monoclinic Zr₃Sn₂S₈ (C2/m); r²SCAN+SOC (remark: The undoped crystal's own electrons and holes change the coefficient by 10 μV/K or more up to 10¹⁸ per cm³ at 600 K and up to 10¹⁹ at 900 K, and the second set's often at heavier doping and lower temperature too. Those values hang on the gap, and on giving electrons and holes the same relaxation time. r2SCAN usually makes a gap too narrow. HSE06 gives these bands a gap of 1.03 eV); undoped Seebeck coefficient with scattering by density of states (600 K) -38 μV/K; undoped Seebeck coefficient with scattering by density of states (900 K) 49 μV/K